First-principles data

hydrolytic cleavage of the Si-O bond in aqueous Si(CH$_3$)(OH)$_2$-OH (a cluster representing a low-k OSG dielectric), 3 further explicit waters, in pure water, associative path by r2SCAN-D4/SMD//B3LYP-D4 (remark: this method missed its lab check) -> complexation free energy at 25 °C (reactant complex minus separated reactants) 7.9 kJ/mol, ΔG(INT) vs. separated reactants (adduct, 25 °C) 102.0 kJ/mol, Gibbs free energy change from the separated reactants to the product complex at 25 °C 7.4 kJ/mol
adsorption structure of SiF$_2$ on unterminated cubic TaN(100), distorted, coverage 0.65 per nm², intact by r2SCAN+rVV10 (remark: the thin slab distorts; the surface is metastable, as it has a lower form; a bond of the surface opens) -> q$_{ads}$ (Bader, net) 1.52 e, work function change upon adsorption -0.07 eV